Calculated properties

According to rev-vdW-DF2, CHNH on Mo(110) has a shortest adsorbate-to-substrate C–Mo bond distance of 2.16 Å, a shortest adsorbate-to-substrate N–Mo bond distance of 2.17 Å, a d_C–H of the adsorbed species of 1.10 Å, a d_C–N of the adsorbed species of 1.41 Å and a d_N–H of the adsorbed species of 1.03 Å.